DFT (r2SCAN) gives monoclinic HfO₂ (P21/c) (in-plane cell vectors of the polar phase's (001) plane scaled by +3% biaxial strain, own orientation of lowest energy) (remark: not checked against measurements) an energy relative to the polar orthorhombic Pca2_1 film of -127.9 meV per formula unit.